| Crystal | Symmetry | Theory | Formation energy per atom [eV atom⁻¹] |
|---|---|---|---|
| MnRhV6 | Amm2 | DFT-r2SCAN | -0.20 |
| CsGeBrF2 | P21/m | r2SCAN+rVV10 | -2.18 |
| HfSb4Y3 | P2/c | r2SCAN+rVV10 | -1.17 |
| O6V2Zn | Amm2 | DFT-r2SCAN | -2.25 |
| Ba2SrCrN4 | Pmmn | DFT-r2SCAN | -0.96 |
| B2EuIr2 | Fddd | DFT-r2SCAN | -0.79 |
| Ta3IrAl2C | Fd-3m | DFT-r2SCAN | -0.82 |
| Br8CsPaTl2 | P2/m | r2SCAN+rVV10 | -1.43 |
| AuP10 | P-1 | r2SCAN+rVV10 | -0.03 |
| Br2S2V | P-1 | r2SCAN+rVV10 | -0.82 |
| Cu6AgIn | P-6m2 | DFT-r2SCAN | 0.04 |
| AgCu2PtSc4 | R-3m | DFT-r2SCAN | -0.55 |
| Sc4MnAg3 | P4/mmm | DFT-r2SCAN | -0.21 |
| VTe3 | P21/m | r2SCAN+rVV10 | -0.29 |
| Ba3Fe2O9Y | P-3m1 | r2SCAN+U | -2.50 |
| C16H19BrN2O | P-1 | r2SCAN+rVV10 | -0.12 |
| C6H17Cl2N3O5Pt | P-1 | r2SCAN+rVV10 | -0.54 |
| SrAgAlGe2 | I-4m2 | DFT-r2SCAN | -0.36 |
| CdF6InV | C2 | r2SCAN+U | -2.61 |
| Ce3InNiPt2Sn2 | Amm2 | DFT-r2SCAN | -0.96 |
| I4SnSr | C2/m | r2SCAN+rVV10 | -1.22 |
| O14STe4Yb2 | P-1 | DFT-r2SCAN | -1.79 |
| Y2Pd4CuSb3 | P-4m2 | DFT-r2SCAN | -0.76 |
| IrTi5Zn4 | P4/mmm | DFT-r2SCAN | -0.37 |